At the r²SCAN+rVV10 level, SrCa3O4 (Pm-3m, No. 221) shows a bulk modulus of 113 GPa.